Formula	Space group	System	Theory	Remark	E_surf [J/m^2]
tetragonal Ag2HgSiSe4	I-42m	(100) surface, film thickness 5.8 Å	PBEsol	-	0.39
tetragonal Sc2Ge	P4/nmm	(100) surface, film thickness 10.1 Å	r²SCAN	-	1.37
hexagonal Nb4InC2P	P-6m2	(11-20) surface, film thickness 6.4 Å	SevenNet-0 (machine-learned potential)	-	1.96
tetragonal RuRh4Al5	P4/mmm	(101) surface, film thickness 11.7 Å	r²SCAN	-	2.88
Pb4SnSe2Te3	I4mm	(100) surface, 6.7 Å film	r²SCAN	-	0.39
monoclinic Cr2Ta2C3	C2/m	(110) surface, film thickness 8.6 Å	r²SCAN	-	3.29
Ba2ScO4	I4/mmm	(100) surface, 10.3 Å film	HSE06	doubtful: it includes the strain energy of another functional's geometry	0.73
B19 TiAu	-	(100) surface, film thickness 9.2 Å	EAM (force field)	-	1.04
tetragonal Rh4PtGa5	P4/mmm	(110) surface, film thickness 6.2 Å	r²SCAN	-	1.43
Pb2Cd2SnSe5	R-3m	(11-20) surface, 4.2 Å film	SevenNet-0 (machine-learned potential)	-	0.10
orthorhombic Au5Ag6Ga	Immm	(001) surface, film thickness 6.0 Å	HSE06	doubtful: it includes the strain energy of another functional's geometry	0.92
tetragonal Ti3WRu2	P4/mmm	(110) surface, film thickness 8.7 Å	LDA (VWN)	doubtful: it includes the strain energy of another functional's geometry	2.98
monoclinic SrRh2Bi2	P2_1/m	(100) surface, film thickness 9.6 Å	LDA (VWN)	doubtful: it includes the strain energy of another functional's geometry	0.83
tetragonal HgSb2	I4_1/amd	(110) surface, film thickness 10.3 Å	PET-OMat-S (machine-learned potential)	-	0.37
monoclinic Sc4N2Se3	C2/m	(010) surface, film thickness 5.5 Å	r2SCAN+SOC	doubtful: it includes the strain energy of another functional's geometry	1.25
Be2Zn3SSe4	I-4m2	(100) surface, 7.6 Å film	HSE06	-	0.36
hexagonal CaZnSn	P6_3mc	(10-10) surface, film thickness 4.0 Å	PBEsol	-	1.00
tetragonal TiAu4	I4/m	(100) surface, film thickness 12.9 Å	PET-MAD-S 1.6 (machine-learned potential)	-	1.63
trigonal RuNi	P3m1	(11-20) surface, film thickness 5.3 Å	HSE06	doubtful: it includes the strain energy of another functional's geometry	1.92
trigonal Ti3MoAl2	P-3m1	(10-10) surface, film thickness 3.9 Å	r²SCAN	-	2.38
rhombohedral ordered YP0.8Sb0.2	R-3m	(11-20) surface, film thickness 8.0 Å	BEEF-vdW	doubtful: it includes the strain energy of another functional's geometry	1.36
tetragonal ScRu4Sn6	I-42m	(100) surface, film thickness 10.2 Å	r²SCAN	-	1.64
monoclinic Fe2P2O7	C2/m	(010) surface, film thickness 4.0 Å	r²SCAN	-	0.76
hexagonal BaPd2Ga	P6_3/mmc	(10-10) surface, film thickness 7.6 Å	mBEEF	doubtful: it includes the strain energy of another functional's geometry	0.97